Simulation summary

amorphous HfO2 with 6.7 OH per nm², reaction [C5H7O2]* + HfCpCl3 → Cl* + [C5H7O2]Hf(C5H5)Cl2* (HfCpCl3 = trichloro(cyclopentadienyl)hafnium) at a full inhibitor layer of acetylacetone (enol) (bound by Hacac + OH* → C5H7O2* + H2O; 3.3 per nm²), less one molecule per cell,, 1.19 nm² cell, gas at 10 Pa by transition-state theory on ωB97M-V//r2SCAN+rVV10 (remark: not checked against measurements; a higher saddle may lie on the way; an unconfirmed saddle; in the adsorbed product the ligand only bridges to the surface; one patch of a glass that a learned potential made; the product can fall back, so it assumes a further step that takes 1 s; with estimated vibrations) => log₁₀ of the net reaction rate per surface site (s⁻¹) at 150 °C, side reactions ignored -6.9, log₁₀ of the net reaction rate per surface site (s⁻¹) at 250 °C, side reactions ignored -8.4, log₁₀ of the net reaction rate per surface site (s⁻¹) at 350 °C, side reactions ignored -9.5